1. diamond cubic Si, Ni_Si, charge +1, spin 1/2, about C3v symmetry, nucleus: Si with 4 Si at 2.35 to 2.37 Å, 5.99 Å from the atom with the most spin, mean of 3 alike: DD-PBE0 on HSE06 geometries (remark: sensitive to the k-mesh) net spin on the atom (in its Voronoi cell) 0.011 electrons